Simulation summary

Crystal  Space group  Theory  Remark  K/G  Longitudinal wave velocity [km s⁻¹]  v$_t$ [km s⁻¹]  Average speed of sound [km s⁻¹]  Debye characteristic temperature [K]  Lower limit of lattice thermal conductivity [W m⁻¹ K⁻¹]
Ca$_2$MgZn$_4$Si$_3$  #115  r2SCAN meta-GGA  metallic, and in good metals electrons carry most of the heat  1.37  5.85  3.55  3.93  443  1.0
CrNi$_2$Si$_3$  #26  r2SCAN meta-GGA  metallic, and in good metals electrons carry most of the heat  1.77  7.59  4.31  4.79  624  1.7